Computed values

[harmonic transition-state theory on rev-vdW-DF2] Si3H8(a) → SiH3SiH2(a) + SiH3(a) on Si-terminated NbSi2(10-12) with 3.9 adsorbed N(CH3)2 per nm², supercell area of 1.53 nm² (remark: this method missed its lab check on clean surfaces' barriers; an adsorbed state may be short-lived; it may split as it lands; the surface itself rearranges; the layer rearranges into a higher form than its reference, and a lower one may exist; only an estimate, as no saddle converged): lg(k_fwd/s⁻¹) at 200 °C = 2.7, lg(k_fwd/s⁻¹) at 300 °C = 3.7, lg(k_fwd/s⁻¹) at 400 °C = 4.4
[rev-vdW-DF2] SiH2Cl2 adsorbed on Co/Si-terminated CoSi(100) precovered with 3.2 Me-amd per nm², 1.56 nm² cell, Me-amd: N,N'-dimethylacetamidinate (remark: this method missed its lab check on clean surfaces; it may split as it lands; an adsorbed state may be short-lived; the layer has a lower arrangement that the search missed; the clean surface's cell may differ in width; it binds differently on the clean surface): change in adsorbate binding energy from the clean surface (positive = weakened, negative = strengthened) = 1.22 eV
[TASK] V_O plus 2 N replacing 2 neighboring O, near the a-HfO2/a-In2O3 heterointerface, distance from interface 1 into the amorphous In2O3: 6.5 Å (remark: one site in one model; the glass itself may hold the carrier; involves a charge at which two N have bonded as N2 or its anion; the defect moves or rebonds away from this site; includes a wider rearrangement of the stack; the same calculation in HSE06 missed its lab check): +6/+5 CTL referenced to the VBM of amorphous In2O3 = 1.25 eV, +5/+4 CTL referenced to the VBM of amorphous In2O3 = 1.64 eV
[transition-state theory on HSE06//r2SCAN+rVV10] isolated Al adatom on fully H-terminated diamond(111), one H per top C atom (remark: the same calculation in r2SCAN+rVV10 missed its lab check on barriers; a lower point lies beside this saddle; the prefactor is assumed, and may be tenfold off; only a scale, as the barrier is under 3 kT): rate constant k_hop(25 °C) per path, easiest direction = 6.2e+12 s⁻¹, rate constant k_hop(100 °C) per path, easiest direction = 7.8e+12 s⁻¹, rate constant k_hop(250 °C) per path, easiest direction = 1.1e+13 s⁻¹, rate constant k_hop(400 °C) per path, easiest direction = 1.4e+13 s⁻¹